Cl6 Cs2 Eu1 Rb1 in No. 166 | r2SCAN+rVV10 | electron mass (in the ab plane) 25 m_e | electron mass (along c) 18 m_e